DFT results

AM05 predicts that InAl4BAs6 (P3m1) (remark: doubtful: it includes the strain energy of another functional's geometry) has an E_form of -0.16 eV atom⁻¹.

DFT (LDA) predicts that CH7Ga3O (P-1) (remark: doubtful: it includes the strain energy of another functional's geometry) has an E_form of 0.12 eV atom⁻¹.

PET-OMAD-S (machine-learned potential) predicts that Pd2Se3 (R-3) has an E_form of -0.30 eV atom⁻¹.

DFT-r2SCAN gives Sn5S2Se2Te (R3m) an E_form of -0.37 eV atom⁻¹.

rMS-RPBEl predicts that CdSn4Se5 (I4/m) has an E_form of -0.34 eV atom⁻¹.

optB88-vdW gives Ti5Mo3C2N2 (C2) (remark: doubtful: it includes the strain energy of another functional's geometry) an E_form of -0.90 eV atom⁻¹.

BEEF-vdW predicts that MgAgP (P4/nmm) has an E_form of -0.25 eV atom⁻¹.

DFT-PBEsol gives MnFeCo2Ni (Fmm2) an E_form of 0.10 eV atom⁻¹.

DFT-r2SCAN predicts that Hf3Fe (Pm-3n) (remark: not the ground state) has an E_form of 0.19 eV atom⁻¹.

PET-OMat-S (machine-learned potential) gives Nb3Cr8Zn (P3m1) an E_form of 0.04 eV atom⁻¹.

mBEEF predicts that FePdNi (P-6m2) has an E_form of -0.07 eV atom⁻¹.

SCAN+rVV10 predicts that TiMnCrO6 (P312) (remark: not the ground state; doubtful: it includes the strain energy of another functional's geometry) has an E_form of -2.55 eV atom⁻¹.